Computed values

1. orthorhombic Sr3In2P4 [Pnnm]: DFT (r2SCAN) lattice thermal conductivity along the most conductive direction at 300 K (BTE, r2SCAN) 4.51 W/m-K
2. hexagonal TmMgGa [P-62m]: r2SCAN, from the optical spectrum free-carrier plasma frequency ωp 1.79 eV